Q: What does HSE06 on r2SCAN geometries give for an O atom (bonded to 3 In; 2.61 Å from the defect) at an O vacancy holding two H (charge 0; as two H on metals; the missing O was bonded to 4 In; nearest metals In at 2.1 Å, In at 2.2 Å, In at 2.6 Å, In at 2.6 Å and In at 3.3 Å) in a-InGaZnO (In:Ga:Zn = 4:2:3) (remark: such values missed their lab check; a learned potential made the glass)?
A: The nuclear quadrupole coupling constant C_Q of ¹⁷O is 6.31 MHz.

Task: estimate the r2SCAN result for [1-100](11-23) STGB of hcp Os (remark: not checked against measurements).
Answer: W<sub>sep</sub> referenced to bulk-cut surfaces after relaxation 6.09 J/m^2 and bulk W<sub>sep</sub> on the GB planes 8.43 J/m^2

Q: What does ωB97X-D3(BJ) give for gaseous RuI3⁺ (quintet, cation of: ruthenium triiodide) (remark: a ground state's spin is unsure)?
A: The Hirshfeld charge on Ru is 0.46 e, the least positive Hirshfeld charge at a single I center is 0.15 e, the max. Hirshfeld charge on one I atom is 0.24 e, the Hirshfeld spin on Ru is 2.58, the minimum I atomic spin population (Hirshfeld) is 0.46 and the maximum Hirshfeld spin population on a single I atom is 0.49.

Task: estimate the r2SCAN result for the interstitial-substitutional H-P pair (P on the Cu site) in Cu (Fm-3m) (108-site cell, 2.39 Å separation, no common host neighbours, H with 5 Cu neighbours) (remark: not checked against measurements).
Answer: binding energy E<sub>b</sub> (positive values indicate an attractive interaction) -0.303 eV

Q: What does RPBE//rev-vdW-DF2 give for the reaction Ni(Cp)* → Ni(cyclo[CCHCHCHCH])* + H* on Ni/Si-terminated NiSi(111) (remark: a much lower path may exist)?
A: The activation energy from the adsorbed reactant is 1.89 eV.

Q: What does rev-vdW-DF2 on r2SCAN+rVV10 geometries give for one Kr atom in HfO<sub>2</sub> glass (lowest-energy solute site in one amorphous cell, centred 1.94 Å from the nearest atom of the solute-free host, minimum solute–host separation r(Kr–O) = 2.70 Å) (remark: not checked against measurements; a learned potential made the glass; bonds of the glass change)?
A: The gas insertion energy E<sub>ins</sub> (w.r.t. the free gas, negative for binding) is 2.28 eV.

Q: What does harmonic transition-state theory on RPBE//rev-vdW-DF2 give for the splitting of adsorbed IrF into iridium and fluorine adatoms on the (111) face of iridium already covered with 16.5 silicon atoms per square nanometer (1.03 nm² surface supercell) (remark: the surface itself rearranges; the layer rearranges into a lower form than its reference; the layer has a lower arrangement that the search missed; the barrier may be far too high, as the path may not begin at the reactant's lowest pose; counts from the reactant's rearranged layer; the top may be too high, as its layer is in a higher form than the reactant's; the layer is metastable)?
A: The lg(k<sub>fwd</sub>/s⁻¹) at 200 °C is 8.2, the lg(k<sub>fwd</sub>/s⁻¹) at 300 °C is 8.9 and the lg(k<sub>fwd</sub>/s⁻¹) at 400 °C is 9.5.

Q: What does r2SCAN+rVV10 give for Pca2₁ Hf<sub>0.75</sub>Zr<sub>0.25</sub>O<sub>2</sub> with 12.5% Al on cation sites, compensated by vacancies on 3.12% of O sites (0 GPa, Hf<sub>21</sub>Zr<sub>7</sub>Al<sub>4</sub>O<sub>62</sub> quasirandom supercell, single configuration, single domain, 1-axis on the long axis, 3-axis on the polarization vector as defined from cubic fluorite)?
A: The frozen-ion piezoelectric stress coefficient e33 is 0.48 C m⁻², the e33 (internal-strain contribution) is -2.86 C m⁻² and the unrelaxed-ion elastic constant C33 is 443 GPa.

Q: What does PBEsol ΔSCF on r2SCAN+rVV10 geometries give for a surface Zn atom (bonded to 3 O, and to N of the adsorbate; 1.1 Å below the adsorbate-free surface's top heavy atom) beside the adsorbed product of the step O-H* + Zr(NMe2)4 → O-Zr(NMe2)3* + HNMe2 on hydroxylated w-ZnO(0001) with a bridging OH coverage of 5.6 nm⁻² (θ = 0.92 nm⁻²) (remark: its lab check passed, but had no case like this; the slab has an unscreened polarization field; the slab's own field lowers the top's lines by roughly 0.2 eV against the substrate's; the product may have lower forms)?
A: The XPS chemical shift of Zn 2p3/2 from the substrate component is 0.10 eV.

Q: What does B3LYP-D4/C-PCM with no outer waters give for the [Pd(NH<sub>2</sub>OH)(OH)(H<sub>2</sub>O)<sub>2</sub>]⁺ cation in water (square planar, singlet, ligand bound by 1 amine N, protonated at O on N; ligand, in any protonation state: hydroxylamine)?
A: The Pd–N(amine) distance is 2.031 Å, the bond distance between palladium and the hydroxyl oxygen is 1.978 Å, the shortest Pd–OH2 bond length is 2.092 Å and the largest Pd–O<sub>w</sub> bond distance is 2.104 Å.

Task: estimate the RPBE//r2SCAN+rVV10 result for the etch reaction AlF3(s) + 2 NH3(g) → AlF3(NH3)2(g) of bulk AlF3 (R-3c) (remark: only r2SCAN+rVV10 has a lab check's verdict).
Answer: overall reaction energy per atom removed -0.30 eV

Q: What does ωB97X-D3(BJ) give for gaseous TeOF4 (name: tetrafluorooxotellurium)?
A: The vibrational zero-point energy is 0.344 eV, the lowest harmonic wavenumber ν̃_min is 92 1/cm and the maximum harmonic vibrational wavenumber is 944 1/cm.

Task: estimate the RPBE on r2SCAN geometries result for Cu migration by the interstitial mechanism in W (Pm-3n) (remark: not checked against measurements).
Answer: formation energy of the highest transition state for Cu migration, referenced to bulk Cu 6.33 eV

Task: estimate the LDA result for Pca2₁ HfO<sub>2</sub> with Ga on 12.5% and Ta on 12.5% of the cation sites (0 GPa, Hf<sub>24</sub>Ga<sub>4</sub>Ta<sub>4</sub>O<sub>64</sub> quasirandom supercell, single configuration, single domain, 1-axis on the long axis, 3-axis on the polarization vector as defined from cubic fluorite) (remark: not checked against measurements; functionals disagree widely).
Answer: piezoelectric tensor component e<sub>33</sub> -1.71 C m⁻²

Q: What does r2SCAN-D4//ωB97X-D3(BJ) give for the gas-phase dissociative electron attachment e⁻ + SbFCl2 → SbCl2 + F⁻ (remark: not checked against measurements)?
A: The thermodynamic threshold (T = 0 K) is 1.35 eV.

Task: estimate the scalar-relativistic LDA result for an isolated pair of neutral Tc and Hf atoms (lowest electronic state found, head-on collision, by centre-of-mass energy) (remark: not checked against measurements; lacks spin-orbit coupling, which matters here).
Answer: r<sub>min</sub>(E = 1 eV) 1.594 Å, r<sub>min</sub>(E = 3 eV) 1.559 Å, r<sub>min</sub>(E = 10 eV) 1.473 Å, r<sub>min</sub>(E = 30 eV) 1.335 Å and r<sub>min</sub>(E = 100 eV) 1.131 Å

Q: What does r2SCAN+rVV10//rev-vdW-DF2 give for the reaction CH3N(CH)CH2* → CH3N(CH)CH* + H* on Ni(111) (remark: not checked against measurements)?
A: The reaction energy for separately adsorbed reactants and products is -0.08 eV.

Task: estimate the PBEsol result for yttrium rhodium silicide (Y<sub>3</sub>Rh<sub>2</sub>Si<sub>3</sub>) (Cmcm) (relaxed using the r2SCAN functional, a the shortest axis and c the longest).
Answer: average Fermi velocity 2.87 ×10⁵ m/s

Q: What does r2SCAN + SOC give for intermetallic WAl<sub>4</sub> (Cm) (after r2SCAN structural relaxation, unit cell with c < a < b)?
A: The average Fermi velocity is 3.66 ×10⁵ m/s.

Q: What does HSE06 on r2SCAN geometries give for an O atom (bonded to 2 Ga and 2 Zn; 3.07 Å from the defect) at interstitial H (charge -1; as a hydroxyl; nearest metals Zn at 2.5 Å, Zn at 2.6 Å, Ga at 2.7 Å, Zn at 2.8 Å and Ga at 3.2 Å) in a-InGaZnO<sub>4</sub> model prepared by cooling at 3 K/ps (remark: such values missed their lab check; a learned potential made the glass; metals trap two of the electrons, and in HSE06 such forms are almost never as stable as charge +1; includes a lasting rearrangement of the glass)?
A: The nuclear quadrupole coupling constant C_Q of ¹⁷O is 2.55 MHz.

Q: What does B2GP-PLYP-D3(BJ)//ωB97X-D3(BJ) give for the gas-phase dissociative ionization e⁻ + TiEtCl3 → TiEtCl2 + Cl⁺ + 2 e⁻ (remark: not checked against measurements)?
A: The thermodynamic threshold (T = 0 K) is 17.27 eV.

Q: What does transition-state theory on rev-vdW-DF2//r2SCAN+rVV10 give for the reaction [C4H12NSi]H* + Hf(NMe2)4 → [C4H12NSi]Hf(NMe2)3* + HNMe2 (Hf(NMe2)4 = tetrakis(dimethylamido)hafnium) at a full inhibitor layer of bis(dimethylamino)dimethylsilane (bound by SiMe2(NMe2)2 + 2 H* → SiC4H13N* + C2H7N; 2.0 per nm²), less one molecule per cell, on amorphous WO3 with 4.1 OH per nm² (a model of tungsten's native oxide) (1.46 nm² cell, gas at 10 Pa) (remark: not checked against measurements; one patch of a glass that a learned potential made; with estimated vibrations)?
A: The log10 of the site-normalised net rate (s⁻¹) at 150 °C, parallel reactions not considered is -5.8, the log10 of the site-normalised net rate (s⁻¹) at 250 °C, parallel reactions not considered is -5.4 and the log10 of the site-normalised net rate (s⁻¹) at 350 °C, parallel reactions not considered is -5.2.

Q: What does r2SCAN on r2SCAN+rVV10 geometries give for a C atom (bonded to 3 H and C; C-C 1.52 Å) of intact adsorbed SiMe3(NEt2) on (2×2)-O/Ru(0001) (0.25 ML, hcp hollow) (θ = 0.99 nm⁻²)?
A: The ground-state Bader charge of C is 0.01 e.

Task: estimate the rev-vdW-DF2 result for solid Hf(C11H19O4)2(OtBu)2 (C11H19O4 has SMILES CC(C)(C)OC(=O)C=C([O-])OC(C)(C)C) (molecular crystal, P-1, Z = 4 per primitive cell, hypothetical packing taken from the Zr analogue, ordered model of a disordered structure).
Answer: density 1.377 g/cm^3